The reaction [C6H6N]* + Hf(NMe2)4 → NMe2* + [C6H6N]Hf(NMe2)3 (Hf(NMe2)4 = tetrakis(dimethylamido)hafnium) at a full inhibitor layer of aniline (bound by aniline + OH* → C6H6N* + H2O; 4.3 per nm²), less one molecule per cell, on amorphous InGaZnO4 with 6.9 OH per nm² (1.16 nm² cell, gas at 10 Pa) was studied in transition-state theory on rev-vdW-DF2//r2SCAN+rVV10 (remark: not checked against measurements; may be too low, as electrons probably enter the slab's coarsely sampled conduction band; one patch of a glass that a learned potential made; the slab has a lower form; with estimated vibrations), where its log10 of the rate constant from the adsorbed state in s⁻¹ at 250 °C equals -16.7.
the gas-phase reaction ZnMe(StBu) → ZnMe(SH) + Me2C=CH2 was studied in transition-state theory on ωB97M(2)//PBE0-D3(BJ) (remark: not checked against measurements), where its common logarithm of the unimolecular rate coefficient in the high-pressure limit (s⁻¹), 200 °C equals -12.6, its common logarithm of the unimolecular rate coefficient in the high-pressure limit (s⁻¹), 300 °C equals -7.9 and its common logarithm of the unimolecular rate coefficient in the high-pressure limit (s⁻¹), 400 °C equals -4.5.
Within LAK with a full core hole on r2SCAN geometries, an O atom (neighbours Zn at 2.01 Å (which has 4 O), In at 2.12 Å (5 O), In at 2.21 Å (6 O), In at 2.33 Å (6 O)) in amorphous In-Ga-Zn oxide (In:Ga:Zn = 4:2:3) (defect-free, quenched sample 1, 1 eV broadening, energy scale calibrated to ZnO's measured peak) (remark: such values missed their lab check; a learned potential made the glass) is found to have an oxygen K-edge XAS onset (0.25 Mb cross-section threshold) of 531.62 eV, a center of mass of the O K-edge XAS spectrum between 528 and 548 eV of 538.09 eV, a location of the 1st of 2 maxima in the O K-edge absorption cross-section of 533.4 eV and an O K-edge photoabsorption peak location (no. 2 of 2) of 536.4 eV.
an isolated pair of neutral Si and Zr atoms (lowest electronic state found, positive if the Zr end is positive) was studied in scalar-relativistic r2SCAN, where its μ at 1.1 Å separation equals 2.80 D, its μ at 1.2 Å separation equals 2.35 D, its μ at 1.3 Å separation equals 2.76 D, its μ at 1.4 Å separation equals 3.00 D, its μ at 1.5 Å separation equals 3.15 D and its μ at 1.6 Å separation equals 1.20 D.
Within GGA-PBEsol, the (1 1 1) scandium trialuminide surface (L12 structure, unreconstructed) (remark: not checked against measurements) is found to have a surface energy γ of 1.43 J/m².
Within PBE0-D3(BJ) on r2SCAN+rVV10 geometries, the reaction P-O + NH3 → P-NH2 + H-O of one molecule with one P-O bond in borophosphosilicate glass with three B and two P to 14 Si (modelled as Si28B6P4O75) (at one 1.57 Å bond picked as typical, with the attacked P bonded to 4 O, and the leaving O to 1 P and 1 Si at an angle of 138° to the bond) (remark: barely checked against measurements; the glass is a bond-switching model; probably about 0.2 eV too low, to judge by coupled cluster on molecules; the highest of 2 saddles; the H passes by way of another atom; a higher saddle may lie on the way) is found to have a reaction barrier measured from the free molecule and the empty glass of 1.49 eV.
Mo growth on Mo(110) by thermal ALD with alternating pulses of Mo(acac)3 and H2O (doses: 10 Pa for 2 s then 100 Pa for 10 s, with 5 s purges, acac: acetylacetonate) was studied in a mean-field microkinetic model on rev-vdW-DF2 (worse than guessing on published processes) (remark: this model missed its lab check; the precursor already loosens a ligand as it lands; the model has no sink for the precursor's carbon, so any that stays limits growth; saturation is unsure, as dense layers rebuild the surface; no growth of Mo, with solid MoO2 favoured; that may be false, as this functional puts deposition too far uphill), where its net GPC (Mo, 100 °C) equals 0.00 atoms/nm² and its net GPC (Mo, 200 °C) equals 0.00 atoms/nm².
a t-Hf0.5Zr0.5O2 (001) slab in vacuum (P42/nmc, 6 cation layers) (indices based on a 3.6 × 3.6 × 5.2 Å unit cell, alternating Hf/Zr layers, 2 NH substituted for O per 26 Å² on each side) was studied in one-shot HSE06 on r2SCAN+rVV10 orbitals and geometries (remark: not checked against measurements), where its parent bulk phase energy with the monoclinic (P21/c) bulk set to zero equals 125.5 meV per cation.
the aqueous cleavage of the Ge-O bond of GeH2(GeH3)-OH (a cluster model of germanium) by HF2⁻ (3 further explicit waters, etchant at 1 mol/L, associative path) was studied in ωB97M-V/SMD//B3LYP-D4 (remark: this method missed its lab check; the change with temperature is unreliable; rough, as its top isn't a saddle), where its maximum Gibbs energy rise from the reactants or any minimum to a later transition state at 80 °C equals 63.9 kJ/mol and its log10(k_Eyring/s⁻¹) per bond at 80 °C with 1 mol/L etchant equals 3.4.
Li and In co-doped wurtzite ZnO (4.17% and 4.17% of cation sites, respectively) (stress-free, Zn44Li2In2O48 SQS supercell, one configuration) was studied in r2SCAN+rVV10 (remark: this method missed its lab check), where its ε_∞,⊥ equals 4.40 and its electronic contribution-only relative permittivity ε_∞,33, 3 ∥ c equals 4.46.
polar orthorhombic (Pca21) HfO2 with Mg on 6.25% of the cation sites and compensating vacancies on 3.12% of the O sites ((111) film at +2% biaxial strain, one quasi-random Hf30Mg2O62 cell, single domain, axis 1 the long one and 3 along the polarization as counted from fluorite) was studied in GGA-PBEsol (remark: not checked against measurements), where its elastic constant C11 equals 284 GPa, its elastic constant C22 equals 356 GPa, its elastic constant C33 equals 367 GPa, its elastic constant C23 equals 114 GPa, its elastic constant C13 equals 83 GPa and its elastic constant C12 equals 105 GPa.
HfI4 adsorbed on a full inhibitor layer of aniline (bound by aniline → C6H6N* + ½ H2; 2.0 per nm²) on bare (110) face of tungsten (in-plane cell area 1.48 nm²) was studied in rev-vdW-DF2//r2SCAN+rVV10 (remark: not checked against measurements; the inhibitors move aside, over an unknown barrier), where its molecular E_ads, negative for exothermic adsorption equals -2.90 eV.
Within LAK on r2SCAN geometries, an O atom (bonded to 3 In; 3.89 Å from the defect) at interstitial H (charge -1; as a hydroxyl; nearest metals Zn at 2.3 Å, In at 2.5 Å, In at 2.6 Å, In at 2.6 Å and In at 2.8 Å) in amorphous InGaZnO_x (In/Ga/Zn molar ratio 4/1/1) (remark: such values missed their lab check; a learned potential made the glass; it may ionize in a larger cell; metals trap two of the electrons, and in HSE06 such forms are almost never as stable as charge +1) is found to have a NQCC C_Q for ¹⁷O of -1.41 MHz.
wz-Al0.67Sc0.33N with a cation-site Ga concentration of 16.7% ((0001) thin film, in-plane biaxial strain +3%, one Al24Sc16Ga8N48 quasirandom supercell, homogeneous ferroelectric switching along the path through the planar h-BN-like configuration) was studied in r2SCAN+rVV10 (remark: this method missed its lab check; real films switch at far lower fields), where its forward-switching intrinsic E_c, from the steepest gradient of the energy–polarization path equals 12.8 MV/cm and its intrinsic coercive field from the maximum slope of the switching path, backward equals 12.6 MV/cm.
the reaction CH3CH(CH)OH* → CH3CH(C)OH* + H* on Co(0001) was studied in rev-vdW-DF2, where its length of the breaking C-H bond in the transition state equals 1.55 angstrom, its imaginary frequency of the transition state (magnitude, rigid slab) equals 668 cm^-1, its Bader charge on the adsorbate in the transition state (net) equals -0.49 e and its ΔE_ZPE‡ for the forward reaction equals -0.11 eV.
NHNH_ad → 2 NH_ad on Rh(211) was studied in rev-vdW-DF2, where its transition-state N–N bond length for the bond being broken equals 1.83 angstrom, its imaginary frequency of the transition state (magnitude, rigid slab) equals 529 cm^-1, its Bader charge on the adsorbate in the transition state (net) equals -0.72 e and its ΔE_ZPE‡ for the forward reaction equals -0.11 eV.
Within PW6B95-D3(BJ)//ωB97X-D3(BJ), the reactant complex of the gas-phase protolysis TiBr4 + (CH3)3CNH2 → Ti((CH3)3CNH)Br3 + HBr (singlet) (remark: not checked against measurements) is found to have a H(298 K) − ΣH(free reactants, 298 K) of -62.3 kJ/mol.
Within PBEsol on r2SCAN+rVV10 geometries, Cd_Al at the 180° (10-10) domain wall in wurtzite AlN (inversion domain boundary of zigzag IDB* type, charge state -1, wall area per defect 93 Å², wall advancing as a flat plane) (remark: not checked against measurements; uncorrected for its images' field, which can attract the wall) is found to have an E_a for the wall step through the defect, easier direction of 3.012 eV, an E_b (wall step through the defect, harder direction) of 3.295 eV, a ΔE_barrier for the DW to pass the defect, overall, easier direction of 3.270 eV and an overall activation energy for the domain wall to cross the defect, harder direction of 3.308 eV.
cubic rocksalt (B1) AlN doped with zirconium on 18.8% of the cation sites, charge-balanced by vacancies on 6.25% of the cation sites (stress-free, Al36Zr9N48 SQS supercell, one configuration) was studied in r2SCAN+rVV10, where its V/N_cation equals 18.36 Å3.
Cu6 cluster adsorbed on monolayer WS2 (unreacted with the surface) was studied in HSE06+D3(BJ)//r2SCAN+rVV10 (remark: the same calculation in r2SCAN+rVV10 missed its lab check; the flat form isn't level), where its energy of the heaped or upright form less the flat-lying form equals -0.17 eV.
Within a mean-field microkinetic model on rev-vdW-DF2 (worse than guessing on published processes), thermal ALD of CoSi on Co/Si-terminated CoSi(100) using Co(CO)3(NO) and then Si2H6 (doses: 10 Pa for 2 s then 100 Pa for 10 s, with 5 s purges) (remark: this model missed its lab check; growth from the precursor alone may be false; the model has no sink for the precursor's carbon, so any that stays limits growth; saturation is unsure, as dense layers rebuild the surface; self-limited growth, off the film's composition, with solid SiO2 favoured; the precursor alone deposits more if its residues can form a compound; may be a numerical spike) is found to have a net GPC (Co, 200 °C) of 3.2 atoms/nm² and a net GPC (Si, 200 °C) of 6.4 atoms/nm².
orthorhombic antipolar Hf0.5Zr0.5O2 (space group No. 61, Pbca) containing cerium on 6.25% of its cation sites (polar-phase (111) in-plane lattice, ε_∥ = -1%, this phase in its lowest-energy epitaxial orientation, single quasirandom Hf15Zr15Ce2O64 supercell) was studied in r2SCAN+rVV10 (remark: not checked against measurements), where its energy above the polar Pca2_1 film equals -13.3 meV per formula unit.
An N atom (in C2H6N; bonded to 2 C, and to Ge of the surface) of the adsorbed product of the step SiMe3(NMe2) → SiMe3* + NMe2* on bare (100)-oriented germanium surface with asymmetric dimers in a primitive (2×2) pattern (0.78 nm⁻² coverage) was studied in r2SCAN ΔSCF on r2SCAN+rVV10 geometries (remark: not checked against measurements; the product may have lower forms), where its N 1s core-level shift relative to N bonded to 2 C and one Si in gas-phase SiMe3(NMe2) equals -1.25 eV, its initial-state N 1s CLS (ref.: N bonded to 2 C and Si in gas-phase DMATMS) equals 1.07 eV and its final-state (relaxation) part of the N 1s binding-energy shift vs N bound to 2 C and one Si in gaseous (dimethylamino)trimethylsilane equals -2.32 eV.
Within RPBE//rev-vdW-DF2, Al(CH3)2ClF* → Al(CH3)ClF* + CH3* on Al-terminated Al3Ta(110) is found to have a forward activation barrier from the adsorbed reactant of 1.14 eV.